crystal	symmetry	system	functional	remark	result
ordered W0.5Mo0.5N	Pmm2	-	DFT-PBEsol	without LO-TO splitting	highest Γ-point phonon frequency 583 cm⁻¹
Si4TiWZr2	Pm	-	RPBE	doubtful: it includes the strain energy of another functional's geometry	formation energy from the elements -0.6 eV atom⁻¹
YCoGa5	P4/mmm	-	MACE-MPA-0 (machine-learned potential)	-	V/N 17 Å3/atom
B2CoNi3	C2	-	DFT-PBE	-	min. B–1NN distance 2.095 angstrom; maximum first-shell bond length around boron 2.155 angstrom
InAl2PAs2	I-4m2	at 2 GPa	DFT-PBEsol	without LO-TO splitting	highest Γ-point phonon frequency 408 cm⁻¹
orthorhombic lanthanum scandate	-	uniaxial strain ε = +1.5% along [100]	MACE-MPA-0 (machine-learned potential)	without LO-TO splitting	highest Γ-point phonon frequency 616 cm⁻¹
KPb2PCl2	P-6m2	at 4 GPa	PET-MAD-S 1.6 (machine-learned potential)	without LO-TO splitting	highest Γ-point phonon frequency 260 cm⁻¹
m-hafnium oxide	-	biaxially strained by -0.75% in the (001) plane	DFT-PBE	doubtful	direction-averaged hole mass mh (harmonic mean) 2.598 mₑ